Relaxed structures from a DFT study of V on Si's site at the Si core of the 90° Shockley partial in SiC (F-43m)

They can include metastable forms and reference structures, such as a clean host or a free molecule. Learned potentials proposed many of the starting structures, and made any amorphous part.

The defect in the dipole's cell (C288Si287V, net moment 1 μB), relaxed in r2SCAN:
576
Lattice="15.0888 -15.1411 0.0158 16.9147 15.1411 -0.0209 0 0 12.3218" pbc="T T T"
Si 17.46 -12.285 0.015
C 12.054 -10.416 0.011
C 17.396 -10.398 0.009
Si 13.837 -9.78 0.01
C 8.442 -7.882 0.018
C 13.824 -7.886 0.006
Si 15.608 -7.255 0.005
C 20.927 -5.38 0.004
Si 22.7 -4.785 0.02
Si 6.606 -4.69 0.013
C 22.753 -2.899 0.021
C 27.846 -2.916 0.006
C 6.539 -2.793 0.01
Si 2.879 -2.194 0.014
C 2.623 -0.308 0.036
Si 0.815 0.321 0.006
Si 6.085 0.373 0.033
C 16.274 2.213 -0.006
C 27.268 2.157 0.005
Si 29.044 2.828 -0.005
C 18.152 4.735 -0.002
C 23.548 4.683 0.028
C 12.868 4.771 0
Si 25.351 5.33 0.005
Si 14.629 5.381 -0.002
Si 19.949 5.356 0.003
C 9.34 7.243 -0.005
C 14.637 7.258 0.003
C 19.967 7.255 0.002
Si 11.104 7.853 0.017
Si 16.401 7.89 -0.002
Si 21.757 7.89 0.007
C 11.082 9.716 0.045
C 16.365 9.777 -0.005
C 21.735 9.794 -0.002
Si 12.828 10.356 0.004
Si 18.129 10.411 -0.007
C 18.034 12.3 -0.014
Si 14.472 12.908 -0.017
V 11.019 0.465 0.114
Si 23.543 2.756 0.064
Si 24.523 -2.323 0.169
C 25.057 -0.499 0.605
C 26.591 -0.493 1.316
Si 8.841 0.538 1.252
C 13.053 -12.936 1.547
C 14.739 -10.408 1.549
C 20.031 -10.365 1.533
Si 16.507 -9.772 1.549
C 11.13 -7.889 1.548
C 16.492 -7.885 1.545
C 21.775 -7.879 1.538
Si 12.93 -7.258 1.547
Si 18.262 -7.251 1.543
Si 23.546 -7.292 1.548
C 12.966 -5.357 1.545
C 18.292 -5.369 1.541
Si 20.067 -4.752 1.543
Si 9.363 -4.672 1.515
Si 14.771 -4.732 1.543
C 20.149 -2.868 1.536
C 14.876 -2.838 1.542
C 9.402 -2.747 1.464
Si 11.308 -2.191 1.526
Si 16.694 -2.205 1.535
C 22.172 -0.381 1.487
C 16.933 -0.318 1.521
Si 13.485 0.345 1.54
Si 18.759 0.312 1.494
Si 30.175 0.311 1.512
C 3.262 2.229 1.537
C 13.636 2.228 1.535
C 18.958 2.2 1.525
C 8.42 2.343 1.498
Si 20.793 2.805 1.531
Si 4.982 2.906 1.523
Si 10.179 2.932 1.527
Si 15.42 2.854 1.535
C 15.493 4.739 1.538
C 20.845 4.71 1.541
C 26.243 4.665 1.539
C 10.216 4.792 1.54
Si 6.697 5.406 1.511
Si 11.984 5.38 1.541
Si 17.273 5.37 1.538
C 17.29 7.261 1.539
C 22.666 7.251 1.55
Si 13.747 7.873 1.545
Si 19.071 7.892 1.54
C 13.714 9.75 1.547
C 19.043 9.789 1.536
Si 15.463 10.396 1.536
Si 20.823 10.433 1.537
C 15.372 12.281 1.524
Si 17.111 12.93 1.525
C 16.89 14.821 1.52
Si 14.815 -12.297 1.552
Si 11.131 -9.806 1.553
Si 7.543 -7.234 1.56
C 23.542 -5.444 1.557
C 7.548 -5.302 1.55
Si 25.292 -4.837 1.623
C 3.83 -2.811 1.558
Si 21.924 -2.271 1.551
Si 26.966 -2.329 1.554
Si 5.617 -2.142 1.573
C 5.351 -0.254 1.619
Si 3.488 0.345 1.567
Si 26.269 2.727 1.552
Si 22.653 5.328 1.567
C 11.988 7.244 1.554
C 25.264 -2.994 1.713
C 11.726 -0.348 1.657
C 24.383 2.108 1.655
Si 23.92 0.233 1.868
Si 8.591 -2.111 3.038
C 9.075 -0.288 2.957
C 29.28 -0.336 3.012
Si 21.34 0.269 3.015
Si 27.403 0.264 2.963
Si 7.563 2.962 3.034
C 15.716 -12.928 3.091
Si 17.465 -12.287 3.096
C 12.051 -10.424 3.089
C 17.395 -10.403 3.089
Si 13.835 -9.785 3.088
Si 19.149 -9.759 3.084
C 8.441 -7.887 3.097
C 13.824 -7.89 3.085
C 19.131 -7.887 3.083
Si 15.608 -7.258 3.084
Si 20.895 -7.271 3.08
Si 10.236 -7.236 3.086
C 15.646 -5.368 3.081
C 20.903 -5.414 3.083
C 10.256 -5.31 3.075
Si 22.669 -4.844 3.09
Si 12.081 -4.716 3.088
Si 17.431 -4.736 3.08
Si 6.651 -4.641 3.097
C 22.676 -3.018 3.087
C 27.849 -2.902 3.101
C 12.159 -2.821 3.095
C 17.534 -2.848 3.075
C 6.644 -2.673 3.098
Si 2.87 -2.198 3.091
Si 14.016 -2.195 3.082
Si 19.325 -2.223 3.073
C 2.629 -0.307 3.09
C 14.277 -0.308 3.095
C 19.545 -0.335 3.051
Si 0.826 0.322 3.072
Si 10.836 0.348 3.113
Si 16.096 0.325 3.075
C 11.006 2.236 3.064
C 16.279 2.212 3.072
C 21.657 2.157 3.094
C 27.244 2.163 3.065
C 5.813 2.355 3.08
Si 18.083 2.841 3.069
Si 29.033 2.818 3.061
Si 12.78 2.857 3.075
C 12.843 4.736 3.081
C 18.157 4.735 3.075
C 23.545 4.681 3.128
C 7.574 4.813 3.052
Si 25.351 5.326 3.087
Si 9.34 5.402 3.074
Si 14.615 5.363 3.079
Si 19.955 5.358 3.081
C 14.628 7.245 3.083
C 9.337 7.256 3.081
C 19.976 7.264 3.079
Si 11.106 7.848 3.1
Si 16.395 7.883 3.079
Si 21.77 7.904 3.086
C 11.091 9.701 3.127
C 16.36 9.771 3.076
C 21.762 9.828 3.077
Si 12.827 10.359 3.093
Si 18.125 10.407 3.074
C 18.028 12.296 3.065
Si 14.466 12.916 3.056
Si 6.012 0.507 3.227
Si 23.532 2.757 3.184
Si 24.357 -2.347 3.265
C 23.845 -0.513 3.73
Si 8.091 0.514 4.287
C 22.305 -0.501 4.401
C 26.735 -0.38 4.548
C 13.039 -12.94 4.623
Si 14.809 -12.303 4.63
C 14.735 -10.412 4.629
C 20.027 -10.361 4.635
Si 11.15 -9.784 4.63
Si 16.504 -9.776 4.629
C 11.141 -7.877 4.624
C 16.489 -7.889 4.625
C 21.775 -7.874 4.623
Si 12.937 -7.254 4.625
Si 18.258 -7.255 4.622
Si 23.545 -7.28 4.636
Si 7.543 -7.234 4.638
C 12.974 -5.36 4.621
C 18.287 -5.376 4.621
C 23.544 -5.426 4.643
C 7.549 -5.304 4.635
Si 20.06 -4.765 4.621
Si 9.364 -4.669 4.627
Si 14.775 -4.732 4.62
C 20.135 -2.892 4.617
C 3.807 -2.833 4.627
C 14.883 -2.842 4.615
C 9.401 -2.742 4.628
Si 21.906 -2.327 4.608
Si 26.96 -2.272 4.631
Si 11.293 -2.157 4.65
Si 16.696 -2.205 4.614
Si 5.574 -2.147 4.634
C 16.934 -0.319 4.61
Si 13.428 0.339 4.642
Si 18.739 0.315 4.596
Si 30.155 0.308 4.572
C 3.25 2.228 4.628
C 13.632 2.221 4.615
C 18.946 2.205 4.612
C 8.431 2.326 4.562
Si 15.419 2.847 4.612
Si 20.773 2.819 4.618
Si 26.339 2.806 4.637
Si 4.972 2.912 4.629
Si 10.188 2.907 4.601
C 15.491 4.735 4.618
C 20.838 4.72 4.625
C 26.279 4.71 4.622
C 10.212 4.771 4.609
Si 22.646 5.34 4.648
Si 6.694 5.408 4.599
Si 11.981 5.372 4.623
Si 17.272 5.365 4.617
C 11.986 7.237 4.636
C 17.288 7.255 4.618
C 22.663 7.258 4.631
Si 13.746 7.868 4.625
Si 19.069 7.886 4.619
C 13.716 9.742 4.626
C 19.036 9.78 4.614
Si 15.462 10.396 4.615
Si 20.814 10.421 4.616
C 15.371 12.286 4.602
Si 17.111 12.931 4.603
C 16.892 14.824 4.586
Si 25.301 -4.825 4.682
C 25.278 -2.973 4.738
C 5.162 -0.284 4.692
C 11.572 -0.27 4.698
Si 3.418 0.335 4.652
C 24.557 2.141 4.74
Si 24.989 0.259 4.953
C 7.816 -0.285 5.985
Si 21.513 0.26 6.045
Si 19.336 -2.22 6.149
Si 8.318 -2.14 6.102
C 19.634 -0.337 6.096
C 29.363 -0.339 6.128
Si 16.094 0.323 6.144
Si 27.568 0.263 6.082
C 21.689 2.158 6.135
Si 7.583 2.94 6.111
C 7.575 4.795 6.132
Si 9.341 5.391 6.147
C 18.031 12.298 6.148
Si 14.472 12.907 6.144
C 15.708 -12.928 6.174
Si 17.456 -12.285 6.177
C 12.055 -10.417 6.172
C 17.393 -10.398 6.171
Si 13.838 -9.782 6.171
Si 19.146 -9.741 6.166
C 8.443 -7.883 6.178
C 13.825 -7.889 6.167
C 19.136 -7.868 6.165
Si 15.609 -7.256 6.166
Si 20.904 -7.25 6.162
Si 10.242 -7.244 6.166
C 15.646 -5.365 6.162
C 20.926 -5.378 6.165
C 10.273 -5.333 6.153
Si 22.699 -4.784 6.181
Si 6.6 -4.696 6.174
Si 12.092 -4.721 6.159
Si 17.432 -4.734 6.161
C 22.753 -2.898 6.182
C 27.846 -2.916 6.167
C 6.524 -2.805 6.171
C 12.198 -2.831 6.153
C 17.538 -2.845 6.155
Si 2.875 -2.196 6.176
Si 14.034 -2.199 6.156
C 2.616 -0.309 6.2
C 14.298 -0.316 6.151
Si 0.812 0.321 6.169
Si 6.045 0.361 6.191
C 16.276 2.211 6.153
C 27.268 2.157 6.166
C 5.87 2.257 6.152
C 11.068 2.349 6.15
Si 18.078 2.843 6.151
Si 23.543 2.756 6.225
Si 29.044 2.828 6.156
Si 12.821 2.899 6.156
C 18.152 4.734 6.159
C 23.548 4.682 6.189
C 12.865 4.766 6.163
Si 25.351 5.33 6.166
Si 14.628 5.378 6.16
Si 19.949 5.355 6.164
C 9.338 7.245 6.156
C 14.635 7.256 6.164
C 19.966 7.253 6.162
Si 11.103 7.853 6.178
Si 16.4 7.888 6.159
Si 21.755 7.887 6.168
C 11.081 9.716 6.206
C 16.363 9.775 6.156
C 21.731 9.789 6.159
Si 12.828 10.356 6.165
Si 18.128 10.409 6.154
Si 24.523 -2.323 6.329
Si 10.91 0.503 6.289
C 25.057 -0.499 6.766
Si 8.812 0.51 7.333
C 26.591 -0.493 7.477
C 9.412 -2.735 7.611
C 22.171 -0.38 7.647
C 8.447 2.324 7.632
C 13.053 -12.936 7.709
Si 14.815 -12.297 7.714
C 14.739 -10.408 7.712
C 20.029 -10.366 7.695
Si 11.132 -9.806 7.714
Si 16.506 -9.772 7.711
C 11.131 -7.89 7.708
C 16.491 -7.885 7.707
C 21.774 -7.878 7.699
Si 12.932 -7.26 7.707
Si 23.544 -7.289 7.708
Si 7.545 -7.232 7.721
Si 18.261 -7.25 7.705
C 12.97 -5.361 7.703
C 18.292 -5.368 7.703
C 23.541 -5.442 7.717
C 7.551 -5.298 7.71
Si 20.066 -4.751 7.705
Si 9.369 -4.664 7.67
Si 14.773 -4.732 7.703
C 20.149 -2.867 7.698
C 3.825 -2.814 7.719
C 14.882 -2.839 7.701
Si 21.924 -2.271 7.712
Si 26.966 -2.329 7.715
Si 11.342 -2.157 7.678
Si 16.698 -2.204 7.694
Si 5.61 -2.145 7.734
C 11.762 -0.304 7.716
C 16.943 -0.318 7.677
Si 3.482 0.343 7.733
Si 13.505 0.327 7.705
Si 18.763 0.312 7.653
Si 30.176 0.311 7.675
C 3.26 2.228 7.699
C 13.647 2.219 7.695
C 18.96 2.2 7.685
Si 26.269 2.727 7.713
Si 20.794 2.806 7.692
Si 4.981 2.904 7.684
Si 15.424 2.85 7.696
Si 10.199 2.951 7.681
C 15.494 4.737 7.699
C 20.846 4.71 7.702
C 26.244 4.665 7.7
C 10.218 4.799 7.696
Si 22.654 5.329 7.728
Si 6.694 5.407 7.671
Si 11.988 5.383 7.702
Si 17.274 5.369 7.699
C 11.988 7.245 7.715
C 17.29 7.26 7.7
C 22.667 7.252 7.71
Si 13.747 7.874 7.706
Si 19.071 7.891 7.701
C 13.714 9.751 7.708
C 19.041 9.787 7.697
Si 15.463 10.396 7.697
Si 20.821 10.431 7.698
C 15.372 12.281 7.685
Si 17.111 12.93 7.687
C 16.891 14.821 7.684
Si 25.291 -4.836 7.784
C 5.335 -0.258 7.787
C 24.383 2.108 7.816
C 25.263 -2.994 7.874
Si 23.92 0.233 8.028
C 9.099 -0.276 9.052
Si 27.403 0.265 9.124
Si 13.835 -9.785 9.25
Si 19.149 -9.76 9.245
C 13.824 -7.89 9.247
C 19.131 -7.887 9.244
Si 15.608 -7.257 9.246
Si 20.895 -7.272 9.241
Si 10.237 -7.234 9.245
C 15.645 -5.366 9.243
C 20.903 -5.414 9.244
C 10.258 -5.307 9.232
Si 12.084 -4.715 9.24
Si 17.431 -4.734 9.242
C 22.676 -3.018 9.248
C 12.172 -2.826 9.239
C 17.534 -2.846 9.237
Si 14.026 -2.193 9.241
Si 19.325 -2.222 9.235
Si 8.604 -2.104 9.183
C 19.546 -0.334 9.214
C 29.28 -0.336 9.173
Si 0.828 0.322 9.238
Si 10.879 0.336 9.212
Si 16.112 0.324 9.235
Si 21.34 0.27 9.177
C 11.013 2.235 9.21
C 16.285 2.213 9.234
C 27.243 2.163 9.226
C 5.824 2.35 9.235
Si 18.086 2.842 9.23
Si 29.033 2.818 9.223
Si 12.788 2.855 9.23
Si 7.575 2.954 9.178
C 12.845 4.736 9.24
C 18.159 4.736 9.236
C 7.577 4.807 9.204
Si 25.352 5.327 9.248
Si 9.34 5.407 9.228
Si 14.618 5.364 9.239
Si 19.956 5.359 9.242
C 14.629 7.246 9.244
C 9.336 7.259 9.239
C 19.977 7.265 9.24
Si 16.396 7.883 9.24
Si 21.772 7.906 9.246
C 16.361 9.771 9.237
C 21.764 9.83 9.238
Si 18.126 10.407 9.235
C 18.029 12.297 9.228
Si 14.466 12.917 9.217
C 15.717 -12.927 9.253
Si 17.466 -12.287 9.258
C 12.051 -10.424 9.251
C 17.395 -10.403 9.251
C 8.442 -7.885 9.258
Si 22.669 -4.844 9.251
Si 6.654 -4.637 9.256
C 27.849 -2.902 9.262
C 6.649 -2.67 9.255
Si 2.871 -2.198 9.254
C 2.632 -0.307 9.259
C 14.315 -0.309 9.252
C 21.657 2.158 9.255
Si 23.532 2.758 9.346
C 23.545 4.682 9.289
Si 11.106 7.85 9.26
C 11.091 9.702 9.288
Si 12.827 10.359 9.254
Si 24.357 -2.347 9.427
Si 6.027 0.501 9.385
C 23.844 -0.513 9.891
Si 8.134 0.518 10.417
C 22.304 -0.501 10.563
C 26.734 -0.38 10.709
C 11.636 -0.315 10.738
Si 30.155 0.309 10.733
C 8.432 2.332 10.713
Si 10.182 2.911 10.741
C 16.891 14.824 10.749
C 13.039 -12.939 10.785
Si 14.81 -12.302 10.791
C 14.735 -10.411 10.791
C 20.031 -10.363 10.794
Si 11.15 -9.783 10.791
Si 16.504 -9.775 10.79
C 11.14 -7.875 10.785
C 16.488 -7.888 10.787
C 21.777 -7.877 10.782
Si 12.936 -7.252 10.786
Si 18.258 -7.254 10.784
Si 23.547 -7.281 10.797
Si 7.544 -7.232 10.799
C 12.972 -5.357 10.78
C 18.287 -5.375 10.783
C 23.544 -5.427 10.804
C 7.551 -5.301 10.795
Si 20.06 -4.765 10.782
Si 25.301 -4.825 10.843
Si 9.367 -4.665 10.784
Si 14.774 -4.731 10.782
C 20.135 -2.891 10.779
C 3.815 -2.829 10.788
C 14.882 -2.84 10.78
C 9.407 -2.737 10.779
Si 21.906 -2.328 10.77
Si 26.96 -2.272 10.792
Si 11.303 -2.165 10.789
Si 16.696 -2.203 10.778
Si 5.586 -2.144 10.795
C 16.938 -0.317 10.777
Si 3.435 0.336 10.817
Si 13.45 0.338 10.782
Si 18.741 0.316 10.76
C 3.258 2.229 10.788
C 13.635 2.224 10.774
C 18.947 2.206 10.775
Si 15.421 2.85 10.772
Si 20.774 2.82 10.78
Si 26.339 2.806 10.798
Si 4.981 2.91 10.786
C 15.493 4.737 10.778
C 20.839 4.721 10.787
C 26.279 4.711 10.783
C 10.212 4.778 10.758
Si 22.647 5.341 10.81
Si 6.699 5.404 10.757
Si 11.982 5.374 10.781
Si 17.274 5.367 10.777
C 11.987 7.239 10.796
C 17.29 7.257 10.779
C 22.664 7.26 10.792
Si 13.747 7.869 10.785
Si 19.071 7.888 10.78
C 13.717 9.743 10.787
C 19.04 9.782 10.775
Si 15.463 10.397 10.776
Si 20.818 10.424 10.776
C 15.371 12.287 10.763
Si 17.112 12.932 10.765
C 25.278 -2.973 10.899
C 5.191 -0.28 10.861
C 24.557 2.142 10.901
Si 24.988 0.259 11.114
C 7.907 -0.263 12.153
Si 21.513 0.26 12.207
Si 27.568 0.263 12.242
C 15.711 -12.927 12.334
Si 19.148 -9.742 12.326
C 19.137 -7.869 12.324
Si 20.906 -7.253 12.322
Si 10.241 -7.243 12.326
C 15.644 -5.364 12.325
C 10.27 -5.33 12.314
Si 12.09 -4.721 12.32
Si 17.431 -4.734 12.323
C 12.188 -2.828 12.317
C 17.537 -2.844 12.319
Si 14.028 -2.199 12.32
Si 19.336 -2.22 12.311
Si 8.341 -2.132 12.264
C 14.287 -0.314 12.318
C 19.633 -0.337 12.26
C 29.362 -0.339 12.288
Si 16.09 0.324 12.308
C 21.689 2.158 12.297
C 5.876 2.26 12.313
C 11.043 2.4 12.299
Si 18.077 2.844 12.313
Si 7.587 2.941 12.275
Si 12.813 2.904 12.312
C 7.579 4.795 12.292
Si 9.346 5.387 12.308
